Simulation summary

With PET-OMAD-S (machine-learned potential), we obtain for a (10-10) slab of Ba-Y-Ru compound BaY3Ru in P63/mmc (6.7 Å film) a surface energy of 0.4 J/m².